According to r2SCAN+rVV10, a single antimony atom on the (10-10) face of ruthenium (remark: this method missed its lab check on barriers; the slab's magnetism may be an artefact) has a lowest hopping diffusion barrier of 0.436 eV and an adatom migration barrier for hopping in the second most favorable direction of 1.232 eV. According to RPBE, an isolated Au adatom on W(110) under 3% biaxial tensile strain (remark: not checked against measurements) has a lowest hopping diffusion barrier of 0.189 eV. According to RPBE, a single aluminum atom on the (100) face of rhodium (remark: the same calculation in r2SCAN+rVV10 missed its lab check on barriers) has a lowest hopping diffusion barrier of 0.925 eV and an activation energy for adatom exchange with a surface atom of 1.105 eV. At the RPBE level, an Ag adatom on bare NiAl(110) (remark: the same calculation in r2SCAN+rVV10 missed its lab check on barriers) shows a lowest hopping diffusion barrier of 0.234 eV and an adatom migration barrier for hopping in the second most favorable direction of 0.237 eV. According to PBEsol, a single Ni atom adsorbed on the pristine β-Si3N4(0001) surface (remark: the same calculation in r2SCAN+rVV10 missed its lab check on barriers; functionals disagree on its spin; the surface is metastable, as it has a lower form) has a lowest hopping diffusion barrier of 1.774 eV. At the r2SCAN+rVV10 level, a C adatom on bare InAs(110) (remark: this method missed its lab check on barriers; a lower site may have been missed; the adatom is metastable, as it's lower once it enters or rearranges the surface; it may sink or react before it hops; assumes that the spin changes freely along the path) shows a lowest hopping diffusion barrier of 0.962 eV and an adatom migration barrier for hopping in the second most favorable direction of 1.612 eV. According to RPBE, a single hydrogen atom on the (0001) face of magnesium (remark: the same calculation in r2SCAN+rVV10 missed its lab check on barriers) has a lowest hopping diffusion barrier of 0.157 eV. At the PBEsol level, an isolated Co adatom on Al(111) under 3% biaxial tensile strain (remark: not checked against measurements; the adatom is metastable, as it's lower once it enters or rearranges the surface; it's partly embedded in the top layer) shows a lowest hopping diffusion barrier of 0.615 eV and an activation energy for adatom exchange with a surface atom of 0.000 eV. At the HSE06//r2SCAN+rVV10 level, a single Sn adatom on one-layer MoTe2 (remark: the same calculation in r2SCAN+rVV10 missed its lab check on barriers; functionals disagree on its spin) shows a lowest hopping diffusion barrier of 0.105 eV. At the r2SCAN+rVV10 level, an isolated Ag atom on TiN(111) precovered with 1 ML of NH at the next-layer N positions (remark: this method missed its lab check on barriers; an idealized termination) shows a lowest hopping diffusion barrier of 0.027 eV. At the PBEsol level, isolated Co(ads) on biaxially strained Ag(111) (ε = −3%, compressive) (remark: not checked against measurements) shows a lowest hopping diffusion barrier of 0.054 eV. At the RPBE level, a single Ti adatom on Cu(100) under 1.5% of biaxial tension (remark: not checked against measurements) shows a lowest hopping diffusion barrier of 0.457 eV and an activation energy for adatom exchange with a surface atom of 0.453 eV. According to r2SCAN+rVV10, a N adatom on bare MgO(100) (remark: this method missed its lab check on barriers; assumes that the spin changes freely along the path) has a lowest hopping diffusion barrier of 0.751 eV. According to r2SCAN+rVV10, a single manganese atom on the (110) face of niobium (remark: this method missed its lab check on barriers) has a lowest hopping diffusion barrier of 0.217 eV. At the RPBE level, a single Ni adatom on Pt(111) under 1.5% of biaxial compression (remark: not checked against measurements) shows a lowest hopping diffusion barrier of 0.216 eV. According to PBEsol, a single Ru adatom on Ta(110) with Co in a quarter of its top layer (remark: not checked against measurements; the adatom is metastable, as it's lower once it enters or rearranges the surface; it may sink or react before it hops; it's partly embedded in the top layer; the added element's arrangement is assumed) has a lowest hopping diffusion barrier of 1.285 eV and an activation energy for adatom exchange with a surface atom of 0.056 eV.